DFT results

Lu3Eu2Si3 (P63/mcm) by PBE+U => total magnetic moment per atom 1.8 Bohr magnetons per atom
Na3Cl2I (P-6m2) by DFT-LDA => ρ 3.057 g/cc, mean nearest-neighbor separation 2.846 Å, cell parameter a 3.969 Å, c-axis lattice parameter 10.62 Å, first-shell ⟨d⟩ at the Na site 2.940 Å
ZrGeTe4 (Cmc2_1, orthorhombic), uniaxially strained by -1.2% along [001] by PBE+D3(BJ) => strain energy per atom 0.998 meV per atom, uniaxial stress (tension positive) -0.907 GPa
Zr10AlPb6Sn (P-31m, trigonal) by MACE-MPA-0 (machine-learned potential) => average volume per atom 23 Å^3/atom